{"compound": "H-terminated Si(110) (apart from the reaction site)", "system": "band of the Ge-Cl stretch of Cl bonded to Ge (one mode per cell) at the reacting site before the step Cl* + H* → HCl(g) (at two top atoms that face each other across a trough (Ge-Cl and Ge-H)), 1.3 nm² supercell", "method": "rev-vdW-DF2", "harmonic wavenumber [cm-1]": 350}
{"compound": "wurtzite Zn0.67Mg0.33O(0001) sandwiched between short-circuited Zr(0001) electrodes", "system": "monodomain film with 8 cation planes, chemically ordered with the minority cation in zigzag chains, lattice mismatch taken up by straining the hcp Zr", "method": "LDA on r²SCAN+rVV10 geometries", "remark": "the same calculation in r2SCAN+rVV10 missed its lab check; an interface reacted; carriers spilled into the film in r2SCAN+rVV10, so barriers and fields reflect a pinned band edge, not the interface; includes any change in the interface's bonding", "change in the electron barrier on polarization switching (pointing away from the electrode minus toward it) [eV]": -0.71}
{"compound": "reaction Rh(C2H4)2(acac)* → Rh(CH3C(O)CHC(CH2)O)(C2H4)2* + H* on Rh(111) precovered with 10.2 O per nm²", "system": "1.57 nm² cell, acac: acetylacetonate", "method": "harmonic transition-state theory on r²SCAN+rVV10//rev-vdW-DF2", "remark": "the same calculation in rev-vdW-DF2 missed its lab check on clean surfaces' barriers; the energy of spin polarization is rev-vdW-DF2's; any barrier to entering the layer is left out; the slab's lower magnetic state isn't used; may be too fast, as any rise to the separated fragments isn't counted", "log10 of the reaction probability per collision from the gas (300 °C, if the layer doesn't block it)": -0.2}
{"compound": "a-InGaZnO (In:Ga:Zn = 1:3:6)", "system": "Ga atom (neighbours O at 1.79, 1.83, 1.89 and 1.93 Å; nearest metal Zn at 3.16 Å; 2.5 Å from the defect) at interstitial H (charge +1; as a hydroxyl; nearest metals Ga at 2.5 Å, Zn at 2.6 Å, In at 3.0 Å, Zn at 3.0 Å and Zn at 3.1 Å)", "method": "r²SCAN", "remark": "such values missed their lab check; a learned potential made the glass", "quadrupole coupling C_Q of ⁷¹Ga [MHz]": 17.1, "field-gradient asymmetry η": 0.59}
{"compound": "MoO2Cl2 adsorbed on bare tetragonal SrTiO3(001) with TiO2 termination", "system": "undissociated, 0.83 molecules/nm²", "method": "r²SCAN+rVV10", "remark": "the real surface's reconstruction is left out; at best metastable, as a reacted form is lower in r2SCAN+rVV10", "shortest bond from adsorbate Cl to surface Ti [Å]": 2.43, "shortest bond from adsorbate O to surface Ti [Å]": 2.00, "shortest bond from adsorbate Mo to surface O [Å]": 1.86, "largest change in Mo-Cl bond length on adsorption [Å]": 0.330, "largest change in Mo-O bond length on adsorption [Å]": 0.098}
{"compound": "Al(CH3)3(ads) on (Al,Ir)-terminated IrAl(110) with CH3(ads) already present at 7.8 nm⁻²", "system": "1.02 nm² surface supercell", "method": "optB88-vdW//rev-vdW-DF2", "remark": "the same calculation in rev-vdW-DF2 missed its lab check on clean surfaces; an adsorbed state may be short-lived; a bond is so stretched that an adsorbate may be little more than its pieces; it binds differently on the clean surface", "change in adsorption energy from the clean surface (positive if weaker) [eV]": 1.13}
{"compound": "SiH3CH3 on Si-terminated tetragonal WSi2(112) in the presence of preadsorbed tungsten (18.5 × 10¹⁴ atoms/cm²)", "system": "1.24 nm² surface supercell", "method": "rev-vdW-DF2", "remark": "an adsorbed state may be short-lived; it may split as it lands; the layer is metastable", "net Bader charge on the adsorbate [e]": -0.55, "work function change on adsorption [eV]": -0.03, "highest harmonic wavenumber of the adsorbate [cm-1]": 3025}
{"compound": "reaction Ir(C2H4)2(Cp)* → Ir(C2H4)(Cp)* + C2H4* on Ir(111) precovered with 7.4 O per nm²", "system": "1.61 nm² surface supercell", "method": "optB88-vdW//rev-vdW-DF2", "remark": "the same calculation in rev-vdW-DF2 missed its lab check on clean surfaces' barriers; the barrier may be far too high, as the path may not begin at the reactant's lowest pose; DFT didn't follow the whole path; the clean surface's value is doubtful", "energy of the transition state less that on the clean surface, both relative to the gas [eV]": -0.43}